Crystal	Symmetry	System	Theory	Os isomer shift relative to a ¹⁸⁹Ir source [mm/s]	Os quadrupole coupling constant [mm/s]	Electric field gradient V_zz at Os [×10²¹ V/m²]	(V_xx − V_yy)/V_zz at the Os site
NdOs₄P₁₂	Im3̄	189Os Mössbauer spectrum	r2SCAN	-0.01	14.06	19.7	0.00
EuOsIrSi₂	I4̄m2	189Os Mössbauer spectrum	r2SCAN	0.22	7.66	10.8	0.00